reaction Ru(Me-amd)2(CO)2* + H* → Ru(Me-amd)(CO)2* + HMe-amd* on Ru(0001) precovered with 10.1 H per nm², 1.59 nm² cell, HMe-amd: N,N'-dimethylacetamidine, Me-amd: N,N'-dimethylacetamidinate | r2SCAN+rVV10//rev-vdW-DF2 (remark: the same calculation in rev-vdW-DF2 missed its lab check on clean surfaces' barriers; the search may have missed a lower arrangement of the layer; the barrier may be too low, as DFT didn't follow the whole path; DFT didn't follow the whole path) | activation barrier from the separately adsorbed reactants: 0.91 eV
elementary step cyclo[C(CHC)CCHCHCH]* + O* -> cyclo[C(CHC)CCCHCH]* + OH* on the Rh(211) surface | optB88-vdW//rev-vdW-DF2 (remark: the same calculation in rev-vdW-DF2 missed its lab check) | activation barrier from the separately adsorbed reactants: 1.58 eV
surface reaction CH3CCHC(CH3)O* + O* ⟶ CH3CCHC(CH2)O* + OH* on the Mo(110) slab | RPBE//rev-vdW-DF2 | activation barrier from the separately adsorbed reactants: 1.61 eV
surface reaction (CH3)2NNH2* + O* ⟶ CH3N(CH2)NH2* + OH* on the W(110) slab | r2SCAN+rVV10//rev-vdW-DF2 (remark: the same calculation in rev-vdW-DF2 missed its lab check) | activation barrier from the separately adsorbed reactants: 1.45 eV
Al(CH3)2BrCl* + TiBr3* → Ti(CH3)Br3* + Al(CH3)BrCl* step on the (110) surface of Al3Ti with Al termination | RPBE//rev-vdW-DF2 (remark: the program warned about an electronic state; the saddle is only one stage's, and another may be higher; DFT didn't follow the whole path) | activation barrier from the separately adsorbed reactants: 1.15 eV
surface reaction Ti(C2H5)I3(ads) + H(ads) → TiI3(ads) + C2H6(ads) on γ-TiAl(110), Al-terminated | RPBE//rev-vdW-DF2 (remark: a much lower path may exist) | activation barrier from the separately adsorbed reactants: 1.26 eV
the reaction Al(CH3CH(CH2)CH3)* + H* → Al* + CH3CH(CH3)CH3* on Al/Ni-terminated NiAl(110) | optB88-vdW//rev-vdW-DF2 (remark: the same calculation in rev-vdW-DF2 missed its lab check) | activation barrier from the separately adsorbed reactants: 1.76 eV
surface reaction C2H4* + O* ⟶ CH2CH* + OH* on the Co(0001) slab | optB88-vdW//rev-vdW-DF2 (remark: the same calculation in rev-vdW-DF2 missed its lab check) | activation barrier from the separately adsorbed reactants: 1.23 eV
conversion of hexafluoroacetylacetonate and N2H4 to hexafluoroacetylacetone (enol) and NH2NH on iridium (111) (all species adsorbed), Hhfac: hexafluoroacetylacetone (enol), hfac: hexafluoroacetylacetonate | RPBE//rev-vdW-DF2 (remark: a lower minimum lies just before the saddle) | activation barrier from the separately adsorbed reactants: 0.04 eV
surface step Al(CH3)2Cl2* + RhCl2* → Al(CH3)Cl2* + Rh(CH3)Cl2* on the Al/Rh-terminated (110) face of RhAl | r2SCAN+rVV10//rev-vdW-DF2 (remark: the same calculation in rev-vdW-DF2 missed its lab check; a lower path, on which other bonds change too, may exist) | activation barrier from the separately adsorbed reactants: 1.16 eV
conversion of the adsorbates Al(CH3CH(CH2)CH3)3F and TaF4 into the adsorbates Al(CH3CH(CH2)CH3)2F and Ta(CH3CH(CH2)CH3)F4 on Al3Ta(110) terminated by aluminum | optB88-vdW//rev-vdW-DF2 (remark: the same calculation in rev-vdW-DF2 missed its lab check; the barrier may be too low, as DFT didn't follow the whole path) | activation barrier from the separately adsorbed reactants: 1.30 eV
the reaction PtF* + H* → Pt* + HF* on Si-terminated PtSi(011) (axes b < a < c) | r2SCAN+rVV10//rev-vdW-DF2 (remark: the same calculation in rev-vdW-DF2 missed its lab check) | activation barrier from the separately adsorbed reactants: 1.55 eV